Task: estimate the HISS result for Si dangling-bond defect backed by Ge, O and Si, one each, near the interface of HfO2/SiO2 on Si0.75Ge0.25(001) strained to Si (0.6 Å into the Si0.75Ge0.25 from interface 1, the upper (001) face of Si0.75Ge0.25 against SiO2, total charge -1, reaction: Si-H + H in a bond of the channel → bare Si + H2) (remark: one path at one site in one model; the bonds that change differ from those named; only one step of a longer route, starting from an intermediate; the same calculation in HSE06 missed its lab check).
Answer: energy of the initial state relative to the neutral dangling bond alone, H2 in the gas and an electron at the conduction edge of Si0.75Ge0.25 -0.54 eV and energy of the transition state relative to the neutral dangling bond alone, H2 in the gas and an electron at the conduction edge of Si0.75Ge0.25 0.93 eV